r²SCAN+rVV10+SOC gives orthorhombic Mo2WVSi8 in Cmm2, #35 an average volume per atom of 13.1 Å3/atom.

r²SCAN+SOC predicts that orthorhombic Zr7LaSi4 in Imma, #74 (dopants on mutually distant sites) has a density of electronic states g(E) within roughly 0.4 eV on either side of the Fermi level of 0.691 states/eV per atom and an E(pair) − E(isolated defects) of -0.147 eV.